Calculated properties

* MnAlCrO4 spinel (Imma), (110) surface, top layer half a layer of Mn, then 2 O: r2SCAN+U offset of the empty surface band minimum below the bulk CBM 0.56 eV, scalar surface stress ½ Tr f (positive if tensile) 1.5 N/m
* alpha-FeSO4, (001) surface, top layer half a layer of Fe, then O: r2SCAN+U offset of the empty surface band minimum below the bulk CBM 0.80 eV, scalar surface stress ½ Tr f (positive if tensile) -0.2 N/m
* Ga3AlP4 (I-42m), (102) surface, top layer Ga3AlP4, then Ga3AlP4: DFT-r2SCAN offset of the empty surface band minimum below the bulk CBM 0.50 eV, scalar surface stress ½ Tr f (positive if tensile) 0.6 N/m
* La2ZnSnO6 (R-3), (0001) surface, top layer half a layer of Zn, then LaO3: DFT-r2SCAN offset of the empty surface band minimum below the bulk CBM 0.53 eV, scalar surface stress ½ Tr f (positive if tensile) -0.8 N/m
* AgS2O6F2 (P21/c), (010) surface, top layer half a layer of F, then O, half a layer of O, S, S, O, O, 2 O (out of 3 O), half a layer of F and 2 Ag: DFT-r2SCAN offset of the empty surface band minimum below the bulk CBM 0.50 eV, scalar surface stress ½ Tr f (positive if tensile) 0.4 N/m
* ScRhTe (F-43m), (110) surface, top layer ScRhTe, then ScRhTe: DFT-r2SCAN offset of the empty surface band minimum below the bulk CBM 0.49 eV, scalar surface stress ½ Tr f (positive if tensile) 1.1 N/m
* Na2PdO3 (C2/m), (001) surface, ending in half a plane of Na over 3 O: DFT-r2SCAN (remark: The ionisation energy lies outside the usual range, so it may be wrong) offset of the empty surface band minimum below the bulk CBM 0.44 eV, scalar surface stress ½ Tr f (positive if tensile) -0.4 N/m
* bonshtedtite (Na3Fe(CO3)(PO4)), (010) surface, top layer half a layer of Na, then O: r2SCAN+U offset of the empty surface band minimum below the bulk CBM 0.48 eV, scalar surface stress ½ Tr f (positive if tensile) 1.0 N/m
* CaMg2Bi2 (P-3m1), (10-10) surface, top layer half a layer of Ca, then MgBi: r2SCAN+rVV10 offset of the empty surface band minimum below the bulk CBM 0.19 eV, scalar surface stress ½ Tr f (positive if tensile) -0.3 N/m
* Sr2P2S6 (P21/c), (100) surface, top layer S, then S and Sr: DFT-r2SCAN offset of the empty surface band minimum below the bulk CBM 0.11 eV, scalar surface stress ½ Tr f (positive if tensile) -0.1 N/m
* Sr2H3I (P-3m1), (0001) surface, top layer half a layer of I, then Sr: DFT-r2SCAN offset of the empty surface band minimum below the bulk CBM 0.31 eV, scalar surface stress ½ Tr f (positive if tensile) 0.2 N/m
* Ba3AgUS6 (R-3c), (11-20) surface, top layer 2 Ba, then 2 S: r2SCAN+rVV10 offset of the empty surface band minimum below the bulk CBM 0.12 eV, scalar surface stress ½ Tr f (positive if tensile) 0.3 N/m
* Sr6Si2O (P21/c), (010) surface, top layer Sr, then Sr and Si: DFT-r2SCAN offset of the empty surface band minimum below the bulk CBM 0.32 eV, scalar surface stress ½ Tr f (positive if tensile) 0.8 N/m
* tetragonal scheelite LuNbO4, (101) surface, top layer O, then Lu: DFT-r2SCAN offset of the empty surface band minimum below the bulk CBM 0.11 eV, scalar surface stress ½ Tr f (positive if tensile) 2.0 N/m
* Ca3MnN3 (Cmcm), (010) surface, top layer Ca, then 2 Ca: DFT-r2SCAN (remark: The ionisation energy lies outside the usual range, so it may be wrong) offset of the empty surface band minimum below the bulk CBM 0.15 eV, scalar surface stress ½ Tr f (positive if tensile) 1.3 N/m
* C10H8Br4CdN2 (P21/c), (010) surface, top layer H, then Br, C (out of CN), half a layer of C, H, half a layer of C, half a layer of C, H, half a layer of C, N (out of CN), H and Br: r2SCAN+rVV10 offset of the empty surface band minimum below the bulk CBM 0.45 eV, scalar surface stress ½ Tr f (positive if tensile) 0.0 N/m